Computed values

amorphous In-Ga-Zn oxide (In:Ga:Zn = 1:2:1), O atom (bonded to 2 In and 1 Ga; 3.18 Å from the defect) at an O vacancy (charge +2; the missing O was bonded to 3 In; nearest metals In at 2.3 Å, In at 2.5 Å, In at 2.7 Å, Ga at 3.3 Å and Ga at 3.9 Å) | r2SCAN (remark: not checked against measurements; a learned potential made the glass; without the cell's charged background, about 0.2 eV higher per unit of positive charge; with the core hole its sign may differ) | initial-state ΔBE(O 1s) vs. the O mean in the defect-free film: 0.01 eV | O 1s binding energy shift in the initial-state approximation, relative to the same atom without the defect: 0.31 eV
amorphous oxide with a metal composition of In:Ga:Zn = 1:3:2, O atom (bonded to 1 In, 1 Ga and 1 Zn; 3.28 Å from the defect) at an O vacancy holding two H (charge +2; as one H on metal and a hydroxyl; the missing O was bonded to 2 Ga and 1 Zn; nearest metals Ga at 1.9 Å, Ga at 2.0 Å, Zn at 2.9 Å, Ga at 3.3 Å and Ga at 3.3 Å) | r2SCAN (remark: not checked against measurements; a learned potential made the glass; without the cell's charged background, about 0.2 eV higher per unit of positive charge; with the core hole its sign may differ) | initial-state ΔBE(O 1s) vs. the O mean in the defect-free film: 0.01 eV | O 1s binding energy shift in the initial-state approximation, relative to the same atom without the defect: 0.62 eV